Calculated properties

(100)-oriented germanium (2×1 surface, 1 OH + 1 H on each dimer, all OH on one side of the dimer row), etch step (*Ge)2(*GeH)Ge(OH) + HBr(g) → (*Ge)2(*GeH)GeBr + H2O(g) (HBr replacing OH), at the Ge initially bonded to O at 1.80 Å and to Ge at 2.44, 2.45 and 2.52 Å, breaking its 1.80 Å bond, 1.28 nm² cell by transition-state theory on HSE06-D3(BJ)//r²SCAN+rVV10 with a CCSD(T) cluster correction (remark: r2SCAN+rVV10 missed its lab check on barriers; a higher saddle may lie on the way; the saddle covers only a later part of the step) => log10 of the reaction rate per free site in s⁻¹ from the gas phase at 1 Torr and 600 °C 4.3
pristine ZrN(100) surface, etch step CH3F(g) → CH3 (on 1 Zr) + F (on 1 Zr) (CH3F breaking its C-F bond), 1.36 nm² slab cell by transition-state theory on rev-vdW-DF2//r²SCAN+rVV10 (remark: not checked against measurements) => log10 of the reaction rate per free site (s⁻¹) from the gas at 1 Torr and 25 °C 4.3, log10 of the reaction rate per free site (s⁻¹) from the gas at 1 Torr and 250 °C 3.8, log10 of the reaction rate per free site (s⁻¹) from the gas at 1 Torr and 600 °C 3.8, log10 of the rate constant (s⁻¹) from the adsorbed state at 25 °C 7.8, log10 of the rate constant (s⁻¹) from the adsorbed state at 250 °C 10.2, log10 of the rate constant (s⁻¹) from the adsorbed state at 600 °C 11.5
H-covered Si(001)-2×1, reaction CH3(g) + H* → CH4(g) (abstraction by a radical) at a surface Si atom, 2.36 nm² cell by transition-state theory on HSE06-D3(BJ)//r²SCAN+rVV10 (remark: r2SCAN+rVV10 missed its lab check on barriers) => log10 of the reaction rate per free site (s⁻¹) from the gas phase at 1 Torr and 400 °C 4.6, log10 of the reaction rate per free site (s⁻¹) from the gas phase at 1 Torr and 600 °C 4.7, log10 of the reaction rate per free site (s⁻¹) from the gas phase at 1 Torr and 800 °C 4.8, log10 of the reaction rate per free site (s⁻¹) from the gas phase at 1 Torr and 1000 °C 4.9
OH-terminated α-cristobalite SiO₂(101), 4.9 single SiOH/nm², reaction O-Sb(OEt)2* + H2O → O-Sb(OH)(OEt)* + EtOH (co-reactant's ligand exchange; following O-H* + Sb(OEt)3 → O-Sb(OEt)2* + EtOH; the grafted Sb is bonded to one O of the surface), in-plane supercell area 1.63 nm² by transition-state theory on r²SCAN+rVV10 (remark: this method missed its lab check on barriers; the products lie above the transition state) => log10 of the reaction rate per free site in s⁻¹ from the gas at 1 Torr and 100 °C 0.1, log10 of the reaction rate per free site in s⁻¹ from the gas at 1 Torr and 200 °C 0.5, log10 of the reaction rate per free site in s⁻¹ from the gas at 1 Torr and 300 °C 0.7, log10 of the reaction rate per free site in s⁻¹ from the gas at 1 Torr and 400 °C 0.9, log10 of the rate constant in s⁻¹ from the adsorbed state at 100 °C 1.3, log10 of the rate constant in s⁻¹ from the adsorbed state at 200 °C 3.7
β-Si3N4(0001) with 6.0 NH2 and 6.0 NH per nm², reaction N-H* + GeF4 → N-GeF3* + HF (first ligand exchange), 1.50 nm² cell by transition-state theory on HSE06-D3(BJ)//r²SCAN+rVV10 with a ωB97M-V cluster correction (remark: r2SCAN+rVV10 missed its lab check on barriers) => log10 of the reaction rate per free site (s⁻¹) from the gas phase at 1 Torr and 400 °C 4.4, log10 of the rate constant (s⁻¹) for reaction from the adsorbed state at 100 °C 0.8, log10 of the rate constant (s⁻¹) for reaction from the adsorbed state at 200 °C 3.4, log10 of the rate constant (s⁻¹) for reaction from the adsorbed state at 300 °C 5.1, log10 of the rate constant (s⁻¹) for reaction from the adsorbed state at 400 °C 6.3
bare (111) surface of cubic bixbyite In₂O₃, etch step *InF2 + HF(g) → *InF2-F + H (on 1 O), where F is shared with In and In (HF splitting its H-F bond; once the site has reacted with 2 HF), A_cell = 1.78 nm² by transition-state theory on HSE06-D3(BJ)//r²SCAN+rVV10 (remark: not checked against measurements; a lower path may exist) => log10 of the reaction rate per free site in s⁻¹ from the gas phase at 1 Torr and 600 °C 0.1, log10 of the rate constant in s⁻¹ for reaction from the adsorbed state at 25 °C -15.2, log10 of the rate constant in s⁻¹ for reaction from the adsorbed state at 250 °C -3.3, log10 of the rate constant in s⁻¹ for reaction from the adsorbed state at 600 °C 3.0
bare GaAs(110), etch step PF3(g) → F (on 1 Ga) + PF2 (on 1 As) (PF3 breaking its P-F bond), 1.35 nm² cell by transition-state theory on r²SCAN+rVV10 (remark: not checked against measurements) => log10 of the reaction rate per free site in s⁻¹ from the gas phase at 1 Torr and 25 °C -2.2, log10 of the reaction rate per free site in s⁻¹ from the gas phase at 1 Torr and 250 °C -0.6, log10 of the reaction rate per free site in s⁻¹ from the gas phase at 1 Torr and 600 °C 0.4, log10 of the rate constant in s⁻¹ for reaction from the adsorbed state at 25 °C 0.8, log10 of the rate constant in s⁻¹ for reaction from the adsorbed state at 250 °C 5.7, log10 of the rate constant in s⁻¹ for reaction from the adsorbed state at 600 °C 8.4
otherwise H-passivated 3C-SiC(001)-2×1, reaction SiCl4(g) → SiCl3* + Cl* (dissociative adsorption) at the two atoms of one dimer (bare Si and bare Si), in-plane supercell area 1.52 nm² by transition-state theory on RPBE//r²SCAN+rVV10 (remark: r2SCAN+rVV10 missed its lab check on barriers) => log10 of the reaction rate per free site in s⁻¹ from the gas at 1 Torr and 1100 °C -1.2, log10 of the reaction rate per free site in s⁻¹ from the gas at 1 Torr and 1350 °C -0.7, log10 of the reaction rate per free site in s⁻¹ from the gas at 1 Torr and 1600 °C -0.3